{"compound": "ordered GeSe0.5S0.5", "space_group": "Pmc2_1", "method": "DFT-PBEsol", "V/N [Å³ per atom]": 20.7}
{"compound": "Sn2InAg", "space_group": "P-6m2", "system": "-1% uniaxial strain along [11-20]", "method": "DFT-PBEsol", "remark": "doubtful", "density of electronic states g(E) within roughly 0.2 eV on either side of the Fermi level [states/eV per atom]": 0.435, "strain energy per atom [meV per atom]": 0.142}
{"compound": "TaRbCs2O8", "space_group": "I-42m", "method": "DFT-r2SCAN", "calculated Eg [eV]": 3.90}
{"compound": "rocksalt GeC", "method": "DFT-PBEsol", "V/N [Å³ per atom]": 10.2}